First-principles data

Within HSE06+SOC, orthorhombic SrCaSn (Pnma, orthorhombic) is found to have a Sa (undoped, 300 K) of 792 μV K⁻¹, a Sa (undoped, 600 K) of 375 μV K⁻¹, a Sa (undoped, 900 K) of 200 μV K⁻¹, an intrinsic Seebeck coefficient along the b axis at 300 K of -1067 μV K⁻¹, an intrinsic Seebeck coefficient along the b axis at 600 K of -582 μV K⁻¹ and an intrinsic Seebeck coefficient along the b axis at 900 K of -414 μV K⁻¹.